DFT results

compound	symmetry	system	theory	result
VMo2	P-3m1	spin-orbit: if heavy	phonons alone in r2SCAN, at 300 K	phonon-limited resistivity at 300 K in r2SCAN, with any correction for spin-orbit coupling 5.29 μΩ cm; mean free path of electrons at 300 K in r2SCAN, with any correction for spin-orbit coupling 15.5 nm
Ni3InGeSi	P-6m2	spin-orbit: if heavy	phonons alone in r2SCAN, at 300 K	phonon-limited resistivity at 300 K in r2SCAN, with any correction for spin-orbit coupling 14.80 μΩ cm; mean free path of electrons at 300 K in r2SCAN, with any correction for spin-orbit coupling 10.9 nm
tetragonal NbMo$_2$	No. 139	spin-orbit: if heavy	phonons alone in r2SCAN, at 300 K	phonon-limited resistivity at 300 K in r2SCAN, with any correction for spin-orbit coupling 4.50 μΩ cm; mean free path of electrons at 300 K 20.5 nm
tetragonal AcMgAl$_3$	No. 119	spin-orbit: if heavy	the Boltzmann equation for a metal (on r2SCAN's electron-phonon coupling, with PBEsol's spin-orbit correction)	phonon-limited resistivity at 300 K in r2SCAN, with any correction for spin-orbit coupling 29.66 μΩ cm; phonon-limited resistivity at 300 K along the best direction in r2SCAN, with any correction for spin-orbit coupling 28.35 μΩ cm; ratio of the highest to the lowest resistivity by direction in r2SCAN, with any correction for spin-orbit coupling 1.15; mean free path of electrons at 300 K in r2SCAN, with any correction for spin-orbit coupling 9.9 nm; Drude lifetime of the electrons at 300 K 15.9 fs; resistivity at 300 K of a square wire 8 nm wide in r2SCAN, with any correction for spin-orbit coupling 59.6 μΩ cm
tetragonal YHF	No. 129	spin-orbit: if heavy	phonons alone in r2SCAN, at 300 K	phonon-limited resistivity at 300 K in r2SCAN, with any correction for spin-orbit coupling 29.53 μΩ cm; mean free path of electrons at 300 K in r2SCAN, with any correction for spin-orbit coupling 6.9 nm
tetragonal Nb$_9$O$_8$N	No. 123	spin-orbit: if heavy	phonons alone in r2SCAN, at 300 K	phonon-limited resistivity at 300 K in r2SCAN, with any correction for spin-orbit coupling 24.08 μΩ cm; mean free path of electrons at 300 K in r2SCAN, with any correction for spin-orbit coupling 7.9 nm
orthorhombic HfZrSi$_2$	No. 38	spin-orbit: if heavy	the Boltzmann equation for a metal (on r2SCAN's electron-phonon coupling, with PBEsol's spin-orbit correction)	phonon-limited resistivity at 300 K in r2SCAN, with any correction for spin-orbit coupling 13.98 μΩ cm; phonon-limited resistivity at 300 K along the best direction 11.88 μΩ cm; ratio of the highest to the lowest resistivity by direction 1.29; mean free path of electrons at 300 K in r2SCAN, with any correction for spin-orbit coupling 19.4 nm; Drude lifetime of the electrons at 300 K in r2SCAN, with any correction for spin-orbit coupling 27.9 fs; resistivity at 300 K of a square wire 8 nm wide in r2SCAN, with any correction for spin-orbit coupling 36.2 μΩ cm
orthorhombic Ta$_3$Re	No. 71	spin-orbit: if heavy	the Boltzmann equation for a metal (on r2SCAN's electron-phonon coupling, with PBEsol's spin-orbit correction)	phonon-limited resistivity at 300 K in r2SCAN, with any correction for spin-orbit coupling 10.85 μΩ cm; phonon-limited resistivity at 300 K along the best direction in r2SCAN, with any correction for spin-orbit coupling 9.08 μΩ cm; ratio of the highest to the lowest resistivity by direction in r2SCAN, with any correction for spin-orbit coupling 1.74; mean free path of electrons at 300 K in r2SCAN, with any correction for spin-orbit coupling 9.7 nm; Drude lifetime of the electrons at 300 K in r2SCAN, with any correction for spin-orbit coupling 12.9 fs; resistivity at 300 K of a square wire 8 nm wide in r2SCAN, with any correction for spin-orbit coupling 18.2 μΩ cm
orthorhombic CaMg$_5$Au	No. 63	spin-orbit: if heavy	the Boltzmann equation for a metal (on r2SCAN's electron-phonon coupling, with PBEsol's spin-orbit correction)	phonon-limited resistivity at 300 K in r2SCAN, with any correction for spin-orbit coupling 13.50 μΩ cm; phonon-limited resistivity at 300 K along the best direction in r2SCAN, with any correction for spin-orbit coupling 10.17 μΩ cm; ratio of the highest to the lowest resistivity by direction in r2SCAN, with any correction for spin-orbit coupling 1.85; mean free path of electrons at 300 K in r2SCAN, with any correction for spin-orbit coupling 12.8 nm; Drude lifetime of the electrons at 300 K 15.7 fs; resistivity at 300 K of a square wire 8 nm wide in r2SCAN, with any correction for spin-orbit coupling 20.6 μΩ cm
BaTaO3	Pm-3m	spin-orbit: if heavy	the Boltzmann equation for a metal (on r2SCAN's electron-phonon coupling, with PBEsol's spin-orbit correction)	phonon-limited resistivity at 300 K in r2SCAN, with any correction for spin-orbit coupling 10.49 μΩ cm; phonon-limited resistivity at 300 K along the best direction in r2SCAN, with any correction for spin-orbit coupling 10.49 μΩ cm; ratio of the highest to the lowest resistivity by direction in r2SCAN, with any correction for spin-orbit coupling 1.00; mean free path of electrons at 300 K in r2SCAN, with any correction for spin-orbit coupling 15.4 nm; Drude lifetime of the electrons at 300 K in r2SCAN, with any correction for spin-orbit coupling 20.7 fs; resistivity at 300 K of a square wire 8 nm wide in r2SCAN, with any correction for spin-orbit coupling 22.0 μΩ cm
orthorhombic Fe$_3$Co$_3$Al$_4$Si$_2$	No. 44	spin-orbit: if heavy	phonons alone in r2SCAN, at 300 K	phonon-limited resistivity at 300 K in r2SCAN, with any correction for spin-orbit coupling 2.61 μΩ cm; mean free path of electrons at 300 K in r2SCAN, with any correction for spin-orbit coupling 79.1 nm
tetragonal Ru$_4$Pd$_2$Ag$_7$Zn$_2$Ge$_2$Si	No. 123	spin-orbit: if heavy	phonons alone in r2SCAN, at 300 K	phonon-limited resistivity at 300 K in r2SCAN, with any correction for spin-orbit coupling 8.91 μΩ cm; mean free path of electrons at 300 K in r2SCAN, with any correction for spin-orbit coupling 19.5 nm
rhombohedral Hf$_4$C$_3$N	No. 166	spin-orbit: if heavy	the Boltzmann equation for a metal (on r2SCAN's electron-phonon coupling, with PBEsol's spin-orbit correction)	phonon-limited resistivity at 300 K in r2SCAN, with any correction for spin-orbit coupling 13.52 μΩ cm; phonon-limited resistivity at 300 K along the best direction 11.33 μΩ cm; ratio of the highest to the lowest resistivity by direction 1.95; mean free path of electrons at 300 K in r2SCAN, with any correction for spin-orbit coupling 16.1 nm; Drude lifetime of the electrons at 300 K in r2SCAN, with any correction for spin-orbit coupling 16.6 fs; resistivity at 300 K of a square wire 8 nm wide in r2SCAN, with any correction for spin-orbit coupling 32.4 μΩ cm
NbZn2Al	P4/mmm	spin-orbit: if heavy	phonons alone in r2SCAN, at 300 K	phonon-limited resistivity at 300 K in r2SCAN, with any correction for spin-orbit coupling 7.38 μΩ cm; mean free path of electrons at 300 K in r2SCAN, with any correction for spin-orbit coupling 25.3 nm
hexagonal Zr$_2$AlN	No. 194	spin-orbit: if heavy	phonons alone in r2SCAN, at 300 K	phonon-limited resistivity at 300 K in r2SCAN, with any correction for spin-orbit coupling 24.60 μΩ cm; mean free path of electrons at 300 K in r2SCAN, with any correction for spin-orbit coupling 7.0 nm
tetragonal Al$_{17}$P$_6$	No. 115	spin-orbit: if heavy	phonons alone in r2SCAN, at 300 K	phonon-limited resistivity at 300 K in r2SCAN, with any correction for spin-orbit coupling 23.53 μΩ cm; mean free path of electrons at 300 K in r2SCAN, with any correction for spin-orbit coupling 9.1 nm
cubic Sc$_3$ZrN$_4$	No. 221	spin-orbit: if heavy	phonons alone in r2SCAN, at 300 K	phonon-limited resistivity at 300 K in r2SCAN, with any correction for spin-orbit coupling 11.75 μΩ cm; mean free path of electrons at 300 K in r2SCAN, with any correction for spin-orbit coupling 16.4 nm
cubic RuRh$_3$Al$_4$	No. 229	spin-orbit: if heavy	phonons alone in r2SCAN, at 300 K	phonon-limited resistivity at 300 K in r2SCAN, with any correction for spin-orbit coupling 3.03 μΩ cm; mean free path of electrons at 300 K in r2SCAN, with any correction for spin-orbit coupling 63.3 nm
Sc3Zr2N5	R-3m	spin-orbit: if heavy	phonons alone in r2SCAN, at 300 K	phonon-limited resistivity at 300 K in r2SCAN, with any correction for spin-orbit coupling 17.26 μΩ cm; mean free path of electrons at 300 K in r2SCAN, with any correction for spin-orbit coupling 8.6 nm
rhombohedral Sc$_5$As$_3$Te$_2$	No. 166	spin-orbit: if heavy	the Boltzmann equation for a metal (on r2SCAN's electron-phonon coupling, with PBEsol's spin-orbit correction)	phonon-limited resistivity at 300 K in r2SCAN, with any correction for spin-orbit coupling 23.50 μΩ cm; phonon-limited resistivity at 300 K along the best direction 16.02 μΩ cm; ratio of the highest to the lowest resistivity by direction 22.01; mean free path of electrons at 300 K in r2SCAN, with any correction for spin-orbit coupling 10.4 nm; Drude lifetime of the electrons at 300 K in r2SCAN, with any correction for spin-orbit coupling 22.3 fs; resistivity at 300 K of a square wire 8 nm wide in r2SCAN, with any correction for spin-orbit coupling 28.7 μΩ cm
hexagonal Sc$_2$SiBSe	No. 187	spin-orbit: if heavy	phonons alone in r2SCAN, at 300 K	phonon-limited resistivity at 300 K in r2SCAN, with any correction for spin-orbit coupling 14.14 μΩ cm; mean free path of electrons at 300 K in r2SCAN, with any correction for spin-orbit coupling 11.5 nm
trigonal MgHf$_2$N$_3$	No. 164	spin-orbit: if heavy	the Boltzmann equation for a metal (on r2SCAN's electron-phonon coupling, with PBEsol's spin-orbit correction)	phonon-limited resistivity at 300 K in r2SCAN, with any correction for spin-orbit coupling 55.21 μΩ cm; phonon-limited resistivity at 300 K along the best direction 41.01 μΩ cm; ratio of the highest to the lowest resistivity by direction 4.38; mean free path of electrons at 300 K in r2SCAN, with any correction for spin-orbit coupling 3.3 nm; Drude lifetime of the electrons at 300 K in r2SCAN, with any correction for spin-orbit coupling 4.1 fs; resistivity at 300 K of a square wire 8 nm wide in r2SCAN, with any correction for spin-orbit coupling 53.6 μΩ cm
Nb3Tc4Ga2	I4/mmm	spin-orbit: if heavy	phonons alone in r2SCAN, at 300 K	phonon-limited resistivity at 300 K in r2SCAN, with any correction for spin-orbit coupling 16.02 μΩ cm; mean free path of electrons at 300 K in r2SCAN, with any correction for spin-orbit coupling 14.0 nm
cubic Y$_8$Rh$_7$	No. 221	spin-orbit: if heavy	phonons alone in r2SCAN, at 300 K	phonon-limited resistivity at 300 K in r2SCAN, with any correction for spin-orbit coupling 18.61 μΩ cm; mean free path of electrons at 300 K in r2SCAN, with any correction for spin-orbit coupling 12.5 nm
B2 IrAl	-	spin-orbit: if heavy	the Boltzmann equation for a metal (on r2SCAN's electron-phonon coupling, with PBEsol's spin-orbit correction)	phonon-limited resistivity at 300 K in r2SCAN, with any correction for spin-orbit coupling 4.50 μΩ cm; phonon-limited resistivity at 300 K along the best direction in r2SCAN, with any correction for spin-orbit coupling 4.50 μΩ cm; ratio of the highest to the lowest resistivity by direction in r2SCAN, with any correction for spin-orbit coupling 1.00; mean free path of electrons at 300 K in r2SCAN, with any correction for spin-orbit coupling 95.0 nm; Drude lifetime of the electrons at 300 K 68.9 fs; resistivity at 300 K of a square wire 8 nm wide in r2SCAN, with any correction for spin-orbit coupling 42.1 μΩ cm
orthorhombic TaPt$_2$	No. 63	spin-orbit: if heavy	the Boltzmann equation for a metal (on r2SCAN's electron-phonon coupling, with PBEsol's spin-orbit correction)	phonon-limited resistivity at 300 K in r2SCAN, with any correction for spin-orbit coupling 27.09 μΩ cm; phonon-limited resistivity at 300 K along the best direction in r2SCAN, with any correction for spin-orbit coupling 22.91 μΩ cm; ratio of the highest to the lowest resistivity by direction in r2SCAN, with any correction for spin-orbit coupling 1.60; mean free path of electrons at 300 K in r2SCAN, with any correction for spin-orbit coupling 7.1 nm; Drude lifetime of the electrons at 300 K 10.8 fs; resistivity at 300 K of a square wire 8 nm wide in r2SCAN, with any correction for spin-orbit coupling 43.1 μΩ cm
orthorhombic TaMo$_3$	No. 74	spin-orbit: if heavy	the Boltzmann equation for a metal (on r2SCAN's electron-phonon coupling, with PBEsol's spin-orbit correction)	phonon-limited resistivity at 300 K in r2SCAN, with any correction for spin-orbit coupling 5.62 μΩ cm; phonon-limited resistivity at 300 K along the best direction in r2SCAN, with any correction for spin-orbit coupling 4.53 μΩ cm; ratio of the highest to the lowest resistivity by direction in r2SCAN, with any correction for spin-orbit coupling 1.91; mean free path of electrons at 300 K in r2SCAN, with any correction for spin-orbit coupling 20.4 nm; Drude lifetime of the electrons at 300 K in r2SCAN, with any correction for spin-orbit coupling 22.1 fs; resistivity at 300 K of a square wire 8 nm wide in r2SCAN, with any correction for spin-orbit coupling 14.5 μΩ cm
ScSe	P63/mmc	spin-orbit: if heavy	phonons alone in r2SCAN, at 300 K	phonon-limited resistivity at 300 K in r2SCAN, with any correction for spin-orbit coupling 34.33 μΩ cm; mean free path of electrons at 300 K in r2SCAN, with any correction for spin-orbit coupling 5.1 nm
Ga	Cmce	spin-orbit: if heavy	phonons alone in r2SCAN, at 300 K	phonon-limited resistivity at 300 K in r2SCAN, with any correction for spin-orbit coupling 13.90 μΩ cm; mean free path of electrons at 300 K in r2SCAN, with any correction for spin-orbit coupling 14.6 nm
Hf2TlC	P63/mmc	spin-orbit: if heavy	the Boltzmann equation for a metal (on r2SCAN's electron-phonon coupling, with PBEsol's spin-orbit correction)	phonon-limited resistivity at 300 K in r2SCAN, with any correction for spin-orbit coupling 13.02 μΩ cm; phonon-limited resistivity at 300 K along the best direction in r2SCAN, with any correction for spin-orbit coupling 9.19 μΩ cm; ratio of the highest to the lowest resistivity by direction in r2SCAN, with any correction for spin-orbit coupling 8.51; mean free path of electrons at 300 K in r2SCAN, with any correction for spin-orbit coupling 17.5 nm; Drude lifetime of the electrons at 300 K 23.3 fs; resistivity at 300 K of a square wire 8 nm wide in r2SCAN, with any correction for spin-orbit coupling 19.9 μΩ cm
tetragonal Mg$_2$AgIn	No. 123	spin-orbit: if heavy	phonons alone in r2SCAN, at 300 K	phonon-limited resistivity at 300 K in r2SCAN, with any correction for spin-orbit coupling 8.32 μΩ cm; mean free path of electrons at 300 K in r2SCAN, with any correction for spin-orbit coupling 12.8 nm
Na2ScIn3Te6	P-3m1	spin-orbit: if heavy	the Boltzmann equation for a metal (on r2SCAN's electron-phonon coupling, with PBEsol's spin-orbit correction)	phonon-limited resistivity at 300 K in r2SCAN, with any correction for spin-orbit coupling 63.40 μΩ cm; phonon-limited resistivity at 300 K along the best direction 42.73 μΩ cm; ratio of the highest to the lowest resistivity by direction 46.14; mean free path of electrons at 300 K in r2SCAN, with any correction for spin-orbit coupling 9.9 nm; Drude lifetime of the electrons at 300 K in r2SCAN, with any correction for spin-orbit coupling 10.8 fs; resistivity at 300 K of a square wire 8 nm wide in r2SCAN, with any correction for spin-orbit coupling 67.2 μΩ cm